DFT results

When a two-dimensional crystal of BiSbSe$_2$Te (+1% biaxial strain in its plane) is calculated with PBE0@PBE, the conduction band minimum below the vacuum level is 4.47 eV. When a two-dimensional crystal of indium(II) selenide (-1.6% uniaxial strain in its plane, at right angles to a shortest lattice vector) is calculated with HSE06@PBE, the conduction band minimum below the vacuum level is 4.27 eV.